Computed values

crystal & system & method & remark & bond length S-C [Å] & height above the adsorbate-free surface's top heavy atom [Å] \\
\hline
low-cristobalite SiO$_2$ (101) facet carrying trimethylsilyloxy groups at 2.4/nm² and OH at 2.4/nm² & S atom (in COS; bonded to C) of reacted COS (turned into C2H3OS (with CH3 from the slab, on Si)), surface concentration Γ = 0.61 nm⁻² & r²SCAN+rVV10 & one of several forms of this termination; other products may be lower & 1.64 & 1.5 \\